| formula | space group | system | theory | remark | result | experimental value |
|---|---|---|---|---|---|---|
| monoclinic WMo3 | P2/m | - | PET-OMat-S (machine-learned potential) | - | lowest optical phonon at the zone centre (negative if imaginary) 133.6 cm⁻¹ | - |
| orthorhombic LiCu3Cr2F12 | Cmmm | - | PBE+U | - | net magnetic moment 0.2 μB/atom | - |
| cubic V6CoNi | Pm-3 | - | optB88-vdW | - | density of states within about 0.2 eV of the Fermi level 1.087 states/eV per atom | - |
| wurtzite AlN | P63mc | -4.5% biaxial strain in the (11-20) plane, other dimensions held | PBE | - | calculated smallest direct gap 4.702 eV | unstrained AlN (adamantine, P63mc): band gap 6.2 eV (300 K) |
| tetragonal K2OsI5Br | I4mm | - | PBEsol | - | density of states within about 0.2 eV of the Fermi level 0.584 states/eV per atom; spin polarisation near the Fermi level -96.91 %; largest spin moment on one atom 1.388 μB | - |
| hexagonal Zn2AsI | P-6m2 | - | LDA | - | density of states at the Fermi level 0.209 states/eV per atom; mean Fermi velocity 5.858 10⁵ m/s | - |
| rhombohedral ScY2Al2N5 | R3m | at the lattice parameters of ScIn2Al2N5 | PBEsol | - | mean distance to the nearest neighbour 1.974 Å; mean distance from the Y site to its 4 nearest neighbours 2.150 Å | - |
| 2H-Si | - | - | optB86b-vdW | - | mean electron effective mass 0.28 m_e | Si (phase not stated): electron mass 0.19 m_e (lowest value of the anisotropic mass) |
| GaAl3As4 | Amm2 | +1.2% biaxial strain in the (100) plane | PET-MAD-S 1.6 (machine-learned potential) | - | volume 23 Å³/atom | - |
| rhombohedral CSi3 | R3 | - | GFN1-xTB (tight binding) | - | volume 16 Å³/atom | - |
| WTe2 | - | sheet | PBE | without LO-TO splitting | highest zone-center phonon frequency 240 cm-1 | - |
| orthorhombic TiVGe2 | Pmm2 | - | SevenNet-0 (machine-learned potential) | doubtful: it relaxed to a cell whose proportions differ from the given one's by over 8% | volume 16 Å³/atom | - |